First-principles data

diamond cubic Si (space group Fd-3m), C on Si's site next to S on Si's site, charge +1, spin 1/2, about C3v symmetry, nucleus: Si with 4 Si at 2.35 to 2.36 Å, 5.53 Å from the atom with the most spin, mean of 3 alike / HSE06 (remark: sensitive to the k-mesh) / spin-up minus spin-down electron count in the atom's Voronoi cell 0.014 electrons / s-orbital spin population in the atom's PAW sphere 0.001 electrons / p contribution to the site's PAW-sphere spin magnetisation 0.005 electrons